Simulation summary

r2SCAN+rVV10 predicts that PbHg<sub>3</sub>Br<sub>8</sub> (space group #12) has a mean Bader charge (Pb) of 1.19 e, a mean Bader charge (Hg) of 0.74 e and a mean Bader charge (Br) of -0.43 e.
r2SCAN meta-GGA predicts that double perovskite Sr<sub>2</sub>CuWO<sub>6</sub> has a distance to the next valence band of its spin of 0.32 eV.
r2SCAN meta-GGA predicts that Sr2Ca6Pd (space group Fm-3m) has an energy of formation of -0.18 eV per atom.
r2SCAN+rVV10 predicts that C18H20Cd2N10O12 (space group P-1) has an elastic constant (C45) of -2.7 GPa, an elastic constant (C46) of -1.7 GPa and an elastic constant (C56) of -0.3 GPa.
r2SCAN meta-GGA predicts that NiRh<sub>4</sub>Pt<sub>5</sub> (space group #47) has a states at the Fermi level of 1.41 per eV per atom.
r2SCAN meta-GGA gives NaTa(BO<sub>3</sub>)<sub>2</sub> (space group #148) a calculated least direct gap of 4.82 eV and a calculated band gap with spin-orbit coupling of 4.47 eV.
r2SCAN+rVV10 predicts that C16H20N10O8Zn (space group P-1) has an electron mass (along a) of 16 m_e.
r2SCAN meta-GGA gives Zr<sub>3</sub>Ir<sub>2</sub>CuAl<sub>3</sub> (space group #189) an energy of formation of -0.82 eV per atom.
HSE06 hybrid DFT predicts that SrCa5Br12 (space group C2/m) has a calculated band gap with spin-orbit coupling of 5.68 eV.
r2SCAN meta-GGA predicts that Rb<sub>3</sub>NpF<sub>8</sub> (space group #139) has a nearest neighbours (Np–F) of 2.19 Å and a nearest neighbours (Rb–F) of 2.83 Å.
r2SCAN+rVV10 gives CaLa3Y3Se8 (space group R-3m) a resistivity times mean free path along worst axis of 26.3 ×10⁻¹⁶ Ω m².
r2SCAN meta-GGA predicts that Y<sub>3</sub>Ni<sub>2</sub>Rh<sub>2</sub>Si<sub>4</sub> (space group #71) has a states at the Fermi level per eV per atom of its element (Y 4d) of 0.59, a states at the Fermi level per eV per atom of its element (Ni 3d) of 0.41, a states at the Fermi level per eV per atom of its element (Rh 4d) of 0.22 and a states at the Fermi level per eV per atom of its element (Si 3p) of 0.29.
r2SCAN+rVV10 predicts that C<sub>12</sub>H<sub>8</sub>Cl<sub>2</sub>FeN<sub>4</sub> (space group #14) has a mean spins with what they induce (Fe) of 4 μB.
r2SCAN meta-GGA predicts that La3Al4Sn2 (space group C2/m) has a colour CIELAB (L*) of 74, a colour CIELAB (a*) of 3, a colour CIELAB (b*) of 1 and a colour CIELAB (C*) of 4.
As measured, La2Si2O7 (monoclinic, P21/c) has a density of 4.85 g/cm³. r2SCAN meta-GGA gives H-type La<sub>2</sub>Si<sub>2</sub>O<sub>7</sub> a shear modulus of 45.6 GPa, a Young's modulus of 117 GPa, a Poisson ratio of 0.28, a density of 5.09 g/cm³, a hydrostatic bulk modulus of 80.3 GPa and a universal anisotropy index of 1.4.
r2SCAN meta-GGA gives CaY<sub>2</sub>ScSe<sub>4</sub> (space group #10) a volume of 23.4 Å³ per atom.